Simulation summary

1. La₂PTe (R3m): PBEsol (remark: without LO-TO splitting) highest zone-center phonon frequency 256 cm-1